First-principles data

At the r2SCAN meta-GGA level, orthorhombic Ti3N2 (Immm) shows a compression modulus of 215 GPa.
According to DFT (PBEsol), hexagonal CaAg2Zn3 (P6/mmm) has a compression modulus of 79 GPa.